Calculations on alpha-GeTe (space group R3m) with Boltzmann equation in r2SCAN+rVV10 yield a mean lattice thermal conductivity in r2SCAN with dispersion forces at 300 K of 4.00 W/(m K), a lattice thermal conductivity in its worst direction at 300 K by the Boltzmann equation in r2SCAN of 2.77 W/(m K), a share of the lattice thermal conductivity that is tunnelling between modes at 300 K by the Boltzmann equation in r2SCAN of 2 %, a mean width of the phonons, as a share of their frequency, at 300 K by the Boltzmann equation in r2SCAN of 1.5 % and a ratio of the best direction's lattice thermal conductivity to the worst's at 300 K by the Boltzmann equation in r2SCAN of 1.66. Experimentally, it has a thermal conductivity of 7 W/(m K) (300 K).

With Boltzmann equation in r2SCAN+rVV10, we obtain for Mg3BiN (space group Pm-3m) (temperature: 300) a mean lattice thermal conductivity in r2SCAN with dispersion forces at 300 K of 6.97 W/(m K), a lattice thermal conductivity in its worst direction at 300 K by the Boltzmann equation in r2SCAN of 6.97 W/(m K), a ratio of the best direction's lattice thermal conductivity to the worst's at 300 K by the Boltzmann equation in r2SCAN of 1.00, a mean width of the phonons, as a share of their frequency, at 300 K by the Boltzmann equation in r2SCAN of 1.8 % and a share of the lattice thermal conductivity that is tunnelling between modes at 300 K by the Boltzmann equation in r2SCAN of 4 %.

Calculations on Ba4(O2)Br6 (space group P63mc) (temperature: 300) with Boltzmann equation in r2SCAN+rVV10 yield a mean lattice thermal conductivity in r2SCAN with dispersion forces at 300 K of 0.56 W/(m K), a lattice thermal conductivity in its worst direction at 300 K by the Boltzmann equation in r2SCAN of 0.53 W/(m K), a ratio of the best direction's lattice thermal conductivity to the worst's at 300 K by the Boltzmann equation in r2SCAN of 1.09, a mean width of the phonons, as a share of their frequency, at 300 K by the Boltzmann equation in r2SCAN of 4.6 % and a share of the lattice thermal conductivity that is tunnelling between modes at 300 K by the Boltzmann equation in r2SCAN of 31 %.

Calculations on Sr3OI3Cl (space group P-1, No. 2) (temperature: 300) with Boltzmann equation in r2SCAN+rVV10 yield a mean lattice thermal conductivity in r2SCAN with dispersion forces at 300 K of 0.50 W/(m K), a lattice thermal conductivity in its worst direction at 300 K by the Boltzmann equation in r2SCAN of 0.38 W/(m K), a ratio of the best direction's lattice thermal conductivity to the worst's at 300 K by the Boltzmann equation in r2SCAN of 1.56, a mean width of the phonons, as a share of their frequency, at 300 K by the Boltzmann equation in r2SCAN of 5.3 % and a share of the lattice thermal conductivity that is tunnelling between modes at 300 K by the Boltzmann equation in r2SCAN of 33 %.

With Boltzmann equation in r2SCAN+rVV10, we obtain for Cs2Cu2TiTe4 (space group C222) (temperature: 300) a mean lattice thermal conductivity in r2SCAN with dispersion forces at 300 K of 1.35 W/(m K).

With Boltzmann equation in r2SCAN+rVV10, we obtain for RbMgBi (space group P4/nmm, No. 129) a mean lattice thermal conductivity in r2SCAN with dispersion forces at 300 K of 3.29 W/(m K).